Calculations on orthorhombic titanium(III) oxychloride (Pmmn, no. 59) (calculated at 300 K) with r2SCAN+U+rVV10 yield a frequency below which phonons contribute 50% of κ_L in 100 nm grains of 127 1/cm and a frequency below which phonons contribute 90% of κ_L in 100 nm grains of 410 1/cm. With r2SCAN+rVV10, we obtain for trigonal Sr3Te2S (P-3m1, no. 164) (calculated at 300 K) a frequency below which phonons contribute 50% of κ_L in 100 nm grains of 62 1/cm and a frequency below which phonons contribute 90% of κ_L in 100 nm grains of 114 1/cm.